Computed values

α-In2Se3 monolayer (octahedral In down) supported on graphite / r²SCAN+rVV10 with HSE06 band edges (remark: this method failed a lab check: a barrier's change between two contacts, against spectra) / electron barrier -0.10 eV / hole barrier 1.637 eV
Cr2AlC (0001) contact on La4Ti3O12 (0001) / r²SCAN+rVV10 with HSE06 band edges (remark: this method failed a lab check: a barrier's change between two metals on one substrate) / electron barrier 0.56 eV / hole barrier 3.93 eV
substitutional N on the Ge site at the NiGe(010)/Ge(001) interface, 1.55 × 10¹⁴ atoms per square centimeter / r2SCAN (remark: another sort of site lies lower; the Fermi level reaches a band edge; an idealized interface; this method failed its lab check) / electron barrier 0.37 eV / hole barrier -0.01 eV
BaMoO3 (110) contact on BeF2 (10-11) / r²SCAN+rVV10 with HSE06 band edges (remark: this method failed a lab check: a barrier's change between two metals on one substrate) / electron barrier 2.58 eV / hole barrier 8.48 eV
Si (001) with a NiSi2 overlayer, with N segregation / r²SCAN with HSE06 band edges (remark: this method failed its lab check) / electron barrier 0.35 eV / hole barrier 0.77 eV
I4/mcm CuAl2(101) on R-3m NiCl2(0001) / r²SCAN+rVV10 with HSE06 band edges (remark: this method failed a lab check: a barrier's change between two metals on one substrate) / electron barrier 1.20 eV / hole barrier 3.04 eV
Nb2AlC (0001) contact on B6As (01-12) / r²SCAN+rVV10 with HSE06 band edges (remark: this method failed a lab check: a barrier's change between two metals on one substrate) / electron barrier 1.08 eV / hole barrier 2.31 eV
IrGa on β-Ga2O3(010) / r²SCAN with HSE06 band edges (remark: this method failed its lab check) / electron barrier 0.35 eV / hole barrier 3.83 eV
Cu3Al (100) contact on SiO2 (101) (I-42d) / r²SCAN+rVV10 with HSE06 band edges (remark: this method failed a lab check: a barrier's change between two metals on one substrate) / electron barrier 3.08 eV / hole barrier 4.75 eV
Al (100) contact on NdSF (001) / r²SCAN+rVV10 with HSE06 band edges (remark: this method failed a lab check: a barrier's change between two metals on one substrate; 4f levels left out) / electron barrier -0.23 eV / hole barrier 2.29 eV
a-La0.9Sc0.1O1.09N0.27/4H-SiC gate stack / r²SCAN with hybrid band edges (remark: a learned potential made the glass; this method failed a lab check: barrier for electrons) / electron barrier 0.02 eV
CuPd (110) on Ta2O5 (110) / r²SCAN+rVV10 with HSE06 band edges / electron barrier 2.23 eV